Calculated properties

Compound & Case & Method & Ionization potential [eV] \\
\hline
silicon(IV) oxide & (0001) slab, about 7 Å thick, with sulfur in place of the outermost oxygen & PBE+D3(BJ) & 7.15 \\